Calculated properties

ZB ZnS(110) with H$_2$S at one per top Zn site, one in three dissociated to SH and H, etch step *Zn + *SH + HCl(g) + H2O(g) → *Zn-Cl + H2O(g) + H2S(g) (HCl turning SH into H2S, with H2O as the proton's relay), 1.22 nm² slab cell | r²SCAN+rVV10 (remark: the reference surface relaxed to a lower form) | final-state Zn-Cl distance between the intended bonding atoms 4.49 angstrom